With DFT (PBEsol), we obtain for neutral interstitial O in WLi2F6 [P-31m] (27-atom supercell, referenced to the pure elements) a formation energy of -3.56 eV.

Calculations on Co4Mo3NbSi4 [Pm] with PET-OMat-S (machine-learned potential) yield a shear modulus (Hill average) of 118.9 GPa, a Young's modulus (Hill average) of 303.8 GPa, a highest zone-centre vibration of the computed cell of 439.3 cm⁻¹, an energy of mixing from NbCoSi and MoCoSi in the Pnma structure of -4.222 meV/atom, a Poisson's ratio (Hill average) of 0.277 and a longitudinal speed of sound in a polycrystal of 7.004 km/s.

Calculations on Ni4PtFe3 [Cmmm] with DFT-LDA yield a magnetic moment of 1.37 μB per atom.

With PET-OMat-S (machine-learned potential), we obtain for a neutral Ca vacancy in CaMg2Au2 [P4/mmm] (30-atom cell, from the pure elements) a formation energy of 2.83 eV.

With DFT (PBEsol), we obtain for AlIn6P5Sb2 [R3m] an elastic constant C33 of 113.0 GPa, an elastic constant C44 of 24.18 GPa, a Poisson's ratio (Hill average) of 0.303 and a Vickers hardness (empirical estimate) of 4.020 GPa.

Calculations on a Ge substitutional on Bi in Bi3Sr5 [P63/mcm] (substituted fraction x = 1/12) with HSE06 hybrid DFT yield a substitution energy of 1.18 eV.

Calculations on the (10-10) face of silver aluminium oxide [P63/mmc] (thickness t = 12.5 Å) with HSE06 hybrid DFT yield a mean distance to the nearest neighbour of 1.940 Å, a distance between the film's outermost nuclei of 12.05 Å and a shortest distance between two atoms of 1.825 Å.

Calculations on Si4Se3S [C2] with vdW-DF2 yield a highest zone-centre vibration of the computed cell of 485.2 cm⁻¹ and an energy of mixing from SiS and SiSe in the C2/m structure of 1.624 meV/atom.

With r2SCAN+rVV10, we obtain for a neutral Cr antisite on the Ni site in NiCr2B2 [P4/mbm] (40 atoms/cell) a density of states within about 0.4 eV of the Fermi level of 0.660 states/eV per atom.

Calculations on a Na substitutional on Ca (14-fold site) in Ca5As3 [P63/mcm] (substituted fraction x = 1/20) with vdW-DF-cx (remark: doubtful: it includes the strain energy of another functional's geometry) yield a substitution energy of 0.83 eV.

Calculations on a neutral N vacancy (site 4 of 5) in TaNb3VN5 [P3m1] (40-atom cell, from the pure elements) with r2SCAN meta-GGA yield a formation energy of 4.82 eV.

Calculations on Ir3CoFe2Ti6 [I4mm] with r2SCAN+rVV10 yield a magnetic moment of 0.26 μB per atom.

Calculations on the (110) face of half-Heusler PdZrGe (thickness t = 8.6 Å) with DFT (PBEsol) yield a surface energy of 2.07 J/m².

With HSE06 hybrid DFT, we obtain for a Mg substitutional on Fe in L12 GaFe3 (substituted fraction x = 1/24) (remark: doubtful: the cells may differ in a second way, such as a distortion that only some of them made, so their differences needn't come from the stated change) a density of states within about 0.4 eV of the Fermi level of 0.386 states/eV per atom, a spin polarisation near the Fermi level of -26.50 %, a net spin moment of the cell of 65.22 μB and a largest spin moment on one atom of 3.087 μB.

With DFT-LDA, we obtain for the (100) face of AlZn [P4/nmm] (thickness t = 9.8 Å) (remark: doubtful) a work function of 4.34 eV.

Calculations on the (11-20) surface of Rb4KH5 [R-3m] (6.2 Å film) with DFT (PBEsol) yield a surface energy of 0.29 J/m².

Calculations on FeLaSi2 [R-3m] with MACE-MPA-0 (machine-learned potential) yield a volume of 18.4 Å³ per atom.

Calculations on NbHf2C3 [P-3m1] with DFT (PBEsol) (remark: without LO-TO splitting) yield a highest zone-center phonon of 648 cm⁻¹.

Calculations on a Zn substitutional on Pt in Ag5Pt4 [I4/mmm] (substituted fraction x = 1/12) with r2SCAN meta-GGA (remark: doubtful) yield a substitution energy of -1.04 eV.

Calculations on a neutral vanadium vacancy (next to 6 S) in ordered WVS2.5Se1.5 [P3m1] (36 atoms/cell) with r2SCAN meta-GGA (remark: doubtful: the k-mesh, or the interpolation on it, may be too coarse) yield a spin polarisation near the Fermi level of -4.07 % and a net spin moment of the cell of 3.542 μB.

With rev-vdW-DF2, we obtain for the (11-20) face of GaZnBa [P63/mmc] (thickness t = 6.5 Å) (remark: doubtful) a density of states within about 0.2 eV of the Fermi level of 0.719 states/eV per atom.

Calculations on the (110) face of ordered InP0.5Sb0.5 [I-42d] (thickness t = 4.4 Å) with r2SCAN meta-GGA yield a surface energy of 0.44 J/m².

Calculations on an Au substitutional on Hg in HgK2SiTe4 [I-42m] (substituted fraction x = 1/4) with DFT (PBEsol) yield a calculated widest gap near the Fermi level of 0.360 eV and a calculated gap between filled and empty levels of 0.000 eV.

With HSE06 hybrid DFT, we obtain for the (001) face of SnSr2S3 [C2/c] (thickness t = 7.9 Å) an ionization energy of 4.02 eV.

Calculations on Al5Nb12SiC6 [P-62m] with WC yield a calculated band gap of 0.00 eV.

Calculations on the (11-20) surface of BaAuGe [P-6m2] (6.7 Å film) with r2SCAN+SOC (remark: doubtful: it includes the strain energy of another functional's geometry) yield a surface energy of 0.75 J/m².

Calculations on CaPdAl2Si [Fmm2] with PET-MAD-S 1.6 (machine-learned potential) yield a bulk modulus of 86 GPa.

Calculations on RhV [Cmmm] with DFT (PBEsol) yield a density of states within about 0.2 eV of the Fermi level of 0.813 states/eV per atom and a mean Fermi velocity of 2.740 10⁵ m/s.

Calculations on neutral interstitial N in MoW8 [I4/mmm] (supercell of 27 atoms, under tungsten-rich conditions) with rev-vdW-DF2 (remark: doubtful: it includes the strain energy of another functional's geometry) yield a formation energy of 1.01 eV.

Calculations on the (100) face of ZrBaN2 [P4/nmm] (thickness t = 6.2 Å) with HSE06 hybrid DFT yield a surface energy of 1.14 J/m².

With HSE06 hybrid DFT, we obtain for the (001) surface of Ca2NbN3 [C2/c] (7.9 Å film) a calculated band gap of 2.62 eV.

With DFT (PBEsol), we obtain for ordered In0.5Ga0.5S [C2/c] (remark: doubtful: the gap is so narrow that the bands may be inverted) an electron effective mass of 0.31 electron masses.